When the reaction Al(acnac)* + 2 F* → Al vacancy + AlF2(acnac)(g) (acnac = 4-iminopent-2-en-2-olate) at a top Al atom (originally bonded to 3 O and 3 F) on fluorinated α-Al2O3(0001), with 15.3 F per nm² (1.37 nm² cell) is calculated with r2SCAN+rVV10 (remark: not checked against measurements), the desorption energy (E_des) of the etch product is 2.16 eV. We ran ωB97M-V//r2SCAN+rVV10 on the reaction ZrBr2* + 2 F* → Zr vacancy + ZrF2Br2(g) at a top Zr atom (originally bonded to 6 F) on ZrF4 (β polymorph), (100) surface (cell area 1.54 nm²) (remark: not checked against measurements; a state may be metastable) and found that its desorption energy (E_des) of the etch product is 3.32 eV. We ran HSE06-D3(BJ)//r2SCAN+rVV10 on the reaction Zr(hfac)* + 3 F* → ZrF3(hfac)(g) at the added Zr atom (originally bonded to 6 F) on β-ZrF4(100) with one added ZrF4 unit (cell area 1.54 nm²) (remark: not checked against measurements) and found that its desorption energy (E_des) of the etch product is 2.09 eV. When the reaction Hf(NMe2)* + 3 F* → Hf vacancy + HfF3(NMe2)(g) at a top Hf atom (originally bonded to already come out onto the surface, 6.3 Å from its site, and has 6 F) on fluorinated monoclinic HfO2(-111), with 18.3 F per nm² (in a rebuilt form of the surface, 1.31 nm² cell) is calculated with r2SCAN+rVV10 (remark: not checked against measurements; the surface has many rebuilt forms, and lower ones may exist; the surface is metastable, as it has a lower form), the desorption energy (E_des) of the etch product is 3.00 eV. We ran r2SCAN+rVV10 on the reaction Zn(CH3CN)2* + 2 F* → Zn vacancy + ZnF2(CH3CN)2(g) at a top Zn atom (originally bonded to 4 F and 1 O) on fluorinated ZnO(10-10) in the wurtzite structure, 11.9×10¹⁴ F/cm² (cell area 1.34 nm²) (remark: not checked against measurements; the surface is metastable, as it has a lower form) and found that its desorption energy (E_des) of the etch product is 3.55 eV. We ran ωB97M-V//r2SCAN+rVV10 on the reaction Al(THF)* + 3 F* → Al vacancy + AlF3(THF)(g) at a top Al atom (originally bonded to 5 F) on fivefold-coordinated site on the α-AlF3 (01-12) surface (cell area 1.92 nm²) (remark: not checked against measurements) and found that its desorption energy (E_des) of the etch product is 5.80 eV. We ran r2SCAN+rVV10 on the reaction Ni(CH3CN)2* + 2 Cl* → Ni vacancy + NiCl2(CH3CN)2(g) at a top Ni atom (originally bonded to 5 Cl) on NiCl2(10-14) (1.44 nm² cell) (remark: not checked against measurements; another spin state is close in energy) and found that its desorption energy (E_des) of the etch product is 2.44 eV. When the reaction InCl3* → In vacancy + InCl3(g) at a top In atom (originally bonded to 3 O and 3 F) on fluorinated (111) surface of cubic bixbyite In2O3, 3.4 F atoms/nm² (cell area 1.78 nm²) is calculated with rev-vdW-DF2//r2SCAN+rVV10 (remark: not checked against measurements; a state may be metastable), the desorption energy (E_des) of the etch product is 4.73 eV.